Compound	Symmetry	System	Functional	Remark	Result
Pb₂CdSnSe₄(11-20) slab	No. 160	t_film = 10.5 Å	revTPSS	-	CBM depth below vacuum 4.03 eV
BaPd₄Bi₂	No. 136	-	DFT (r2SCAN)	-	lattice constant a 8.654 Å; unit cell dimension c 4.190 Å
Sc₂S	No. 129	neutral Sc vacancy defect (Vac_Sc) (5-fold site), cell size N_atoms = 24	DFT (r2SCAN)	-	mean outward relaxation of the nearest neighbours around the defect -0.008 Å; maximum host-atom displacement 0.090 Å
Y₂ZnIn	No. 225	neutral H interstitial (Hᵢ), relative to the pure elements, supercell of 32 atoms	DFT (LDA)	doubtful: it includes the strain energy of another functional's geometry	E_f -0.38 eV
In2Si2O7	Fd-3m	-	hybrid DFT (HSE06)	-	calculated largest Eg near the Fermi energy 3.776 eV; calculated highest occupied to lowest unoccupied eigenvalue gap 3.776 eV
NbRhP	Pnma	neutral O interstitial, 24-atom cell, from the pure elements	hybrid DFT (HSE06)	doubtful: it includes the strain energy of another functional's geometry	E_f -0.08 eV
Pt₂SnGeSe₂	No. 4	-	DFT (r2SCAN)	-	hole effective mass (harmonic mean over directions) 0.305 m_0; mixing enthalpy with respect to Pca21 PtSnSe and Pca21 PtGeSe 21.46 meV atom⁻¹
Sc2Ni4GaGe3	P-4m2	-	DFT (r2SCAN)	-	lattice constant a 3.865 Å; unit cell dimension c 9.857 Å
Fe₄Co₂PtNi	No. 123	neutral H interstitial (Hᵢ), cell size N_atoms = 32	DFT (PBEsol)	-	density of states N(E) averaged over approximately EF ± 0.4 eV 1.133 states/eV per atom; spin polarisation in the vicinity of the Fermi level -24.17 %; net spin magnetisation per cell 56.93 μ_B; largest local magnetic moment (spin contribution) 2.633 μ_B
Pb4O2SBr2	C2/m	-	r2SCAN+rVV10	-	hole effective mass (harmonic mean over directions) 1.257 m_0
V₂Au	No. 69	-	TPSS	-	density of states N(E) averaged over approximately EF ± 0.4 eV 0.886 states/eV per atom
FeGeO3 clinopyroxene	C2/c	(001) surface, 10.0 Å film	hybrid DFT (HSE06)	-	calculated electronic band gap 1.78 eV